Within r²SCAN+rVV10, CsZn2SbBr8 (R-3) is found to have a formation enthalpy of -1.06 eV/atom.